Computed values

Pd9Te (space group Cmmm); r2SCAN (remark: the magnetic order is undecided); net magnetic moment μ 0.00 Bohr magnetons per atom
Yb (space group Fm-3m); r2SCAN; net magnetic moment μ 0.00 Bohr magnetons per atom
V6(PO4)4(OH)3F (space group P1); r²SCAN+U; net magnetic moment μ 0.00 Bohr magnetons per atom
AlMo4N5 (space group I4/mmm); r2SCAN; net magnetic moment μ 0.00 Bohr magnetons per atom
BiP2O6F (space group C2221); r²SCAN+rVV10; net magnetic moment μ 0.00 Bohr magnetons per atom
NiPd5Hg4 (space group P4/mmm); r2SCAN (remark: the magnetic order is undecided); net magnetic moment μ 0.10 Bohr magnetons per atom
SrW4Ge (space group Pmm2); r2SCAN; net magnetic moment μ 0.00 Bohr magnetons per atom
Li4Ba4TiB30 (space group P4/m); r2SCAN; net magnetic moment μ 0.00 Bohr magnetons per atom
PO (space group P-1); r²SCAN+rVV10; net magnetic moment μ 0.00 Bohr magnetons per atom
Zr3W2O10 (space group P21/c); HSE06; net magnetic moment μ 0.00 Bohr magnetons per atom
OsSe6 (space group P-3m1); r²SCAN+rVV10; net magnetic moment μ 0.00 Bohr magnetons per atom
LiFeSiO4 (space group C2221); r2SCAN; net magnetic moment μ 0.00 Bohr magnetons per atom
Zn2ScAlS5 (space group P3m1); optB86b-vdW; net magnetic moment μ 0.00 Bohr magnetons per atom
Ba4TiIr2O12 (space group P63mc); r2SCAN (remark: the magnetic order is undecided); net magnetic moment μ 0.00 Bohr magnetons per atom
PdSi3 (space group P63/mmc); r2SCAN; net magnetic moment μ 0.00 Bohr magnetons per atom
NiTiMoO6 (space group C2/c); r²SCAN+U (remark: the magnetic order is undecided); net magnetic moment μ 0.22 Bohr magnetons per atom